DFT results

DFT-r2SCAN run on NdNiGe₃ [I4mm, tetragonal], (110)-oriented surface, nonmagnetic calculation finished: work function = 4.1 eV
DFT-r2SCAN run on Mo₈B₁₆H [R3m, rhombohedral], nonmagnetic calculation finished: energy of formation = -0.4 eV per atom